non-crystalline In-Zn oxide of metal composition In:Zn = 1:3, O atom (of a hydroxyl; neighbours Zn at 2.09 Å (which has 4 O), In at 2.19 Å (6 O), In at 2.34 Å (6 O); H at 0.986 Å; 0.99 Å from the defect) at interstitial H (charge +1; as a hydroxyl; nearest metals Zn at 2.4 Å, Zn at 2.4 Å, Zn at 2.6 Å, In at 2.6 Å and In at 2.9 Å), broadened by 1 eV, energy scale aligned to the experimental peak of ZnO | r2SCAN with half a core hole (remark: not checked against measurements; a learned potential made the glass) | X-ray absorption cross-section σ at O K-edge peak 1 of 3 1.01 Mb | X-ray absorption cross-section σ at the 2nd of 3 O K-edge peaks 1.51 Mb | O K-edge absorption cross section at the 3rd of 3 peaks 0.61 Mb